Calculated properties

Crystal, Method, Shortest distance across [Å], Interface dipole [eV]
film of Fm-3m gold(100) on Fm-3m calcium telluride (100), r2SCAN+rVV10, 2.87, 1.58
film of Pm-3m TbHg(100) on Fm-3m barium fluoride (111), r2SCAN+rVV10, 2.26, 2.08
"film of Fm-3m silver(111) on F-43m beryllium selenide (111)A, fit 3", r2SCAN+rVV10, 2.66, 0.658
film of P4/nmm zirconium monosulfide (001) on P6_3/mmc boron nitride (0001), r2SCAN+rVV10, 3.33, 0.241